DFT results

Task: estimate the r²SCAN result for a neutral Cu vacancy (10-fold site) in Ba2Cu3BiO6 in P4/mmm (48-atom cell).
Answer: mean outward shift of the defect site's first shell of neighbours 0.350 Å and largest shift of a host atom 0.350 Å

Task: estimate the PET-MAD-S 1.6 (machine-learned potential) result for triclinic Cu8GaAl2(1 0 0) surface in P-1 (3.5-Å-thick slab).
Answer: surface energy 1.77 J/m2